Computed values

crystal  space group  case  method  result  experiment
triclinic Rb₄In₂Te₅  P1̄  -  G0W0@r2SCAN (with r2SCAN's spin-orbit coupling added)  computed spin-orbit-corrected G0W0 minimum direct gap 2.71 eV; computed minimum direct gap minus fundamental gap from G0W0 with spin-orbit coupling 0.00 eV  -
(0001)-oriented rhombohedral PdAu₆ surface  R3̄m  -  r2SCAN  WF 4.87 eV  -
ZnIn2GeN4  I-42m  -  r2SCAN+rVV10  bulk modulus B0 162 GPa  -
BaZnBiAs  I4/mmm  interstitial F  r2SCAN+rVV10  F–host binding energy for a single guest atom 3.51 eV; volume occupied by a single inserted F atom 15.7 Å³; F-induced change in net cell magnetic moment (one atom added) 0.00 μB  -
hexagonal elpasolite Cs₂NaCrF₆  -  -  r2SCAN+U  theoretical density 4.45 g/cm³; signed distance to the hull of all other phases (positive above) -41 meV atom⁻¹  -
Sc2Hf3Ge4  Pnma  -  r2SCAN+rVV10  theoretical density 8.87 g/cm³; signed distance to the hull of all other phases (positive above) 8 meV atom⁻¹; E_coh 5.82 eV atom⁻¹; density of states at the Fermi energy 0.61 per eV per atom  -
chalcopyrite magnesium silicon phosphide  -  gap: HSE06, wavelength: 589, thickness: 500  HSE06 (with r2SCAN's spin-orbit coupling added)  computed Eg^SOC 1.96 eV; computed difference between the minimum direct and fundamental band gaps including spin–orbit coupling 0.00 eV  band gap = 2.03 eV (chalcopyrite)
trigonal SrMg₂P₂  P3̄m1  -  r2SCAN  theoretical density 2.83 g/cm³; signed distance to the hull of all other phases (positive above) -126 meV atom⁻¹; E_coh 3.55 eV atom⁻¹  -